Calculated properties

| Formula | Space group | Case | Functional | Remark | Result |
|---|---|---|---|---|---|
| ScRhAu₂(100) | I4/mmm | thickness t = 5.8 Å | DFT-PBEsol | - | calculated band gap 0.00 eV |
| Mg₂Zn₃S₃Te₂(112̄0) | R3m | thickness t = 6.1 Å | WC | doubtful: it includes the strain energy of another functional's geometry | surface energy 0.48 J/m2 |